Calculated properties

Within PBEsol on rescaled r²SCAN geometries, an isolated [100] wire in vacuum, 0.56 nm in diameter, of titanium aluminide (P4/mmm) (indices of the four-atom cell, 6 atoms per repeat, Al3Ti3) (remark: functionals differ widely on its moments) is found to have a largest local magnetic moment on any atom of 0.48 μB, a lowest site magnetic moment (largest moment taken as positive) of -0.02 μB and a sum of local magnetic moments per 6-atom cell of 1.03 μB.
Within DFT-PBEsol, 4-atom rhenium cluster on the (111) surface of rhodium (lowest-energy flat-lying configuration) is found to have a shortest intracluster Re–Re distance of 2.39 Å, a shortest bond length to surface Rh of 2.45 Å, a net Bader charge of the cluster of 0.95 e, a net Hirshfeld spin moment of the cluster of 0.0 μB and a cluster–support adhesion energy, E_adh (gas-phase cluster fixed in the adsorbed geometry as reference, positive for binding) of 14.87 eV.
An Al–P defect pair (Al(Si)–P(Si)) in hafnium silicate (I41/amd) (charge -1, spin 1/2, about C1 symmetry, nucleus: O with 1 P at 1.68 Å and 2 Hf at 2.12 to 2.20 Å, 1.68 Å from the atom with the most spin) was studied in r²SCAN on HSE06 geometries (remark: this charge is never the stable one; in a test radical the isotropic part was over 25% off the all-electron value), where its isotropic hyperfine interaction with the oxygen-17 nucleus equals -149 MHz and its A_dip(¹⁷O) (A∥ = A_iso + 2A_dip) equals -27.2 MHz.
Within CCSD(T)//ωB97X-D3(BJ), the ligand-exchange pathway from NiCl2 + Ga(CH3)3 to Ni(CH3)Cl + Ga(CH3)2Cl in the gas phase (remark: not checked against measurements) is found to have a ΔH of reaction at 298 K of 10.7 kJ mol⁻¹.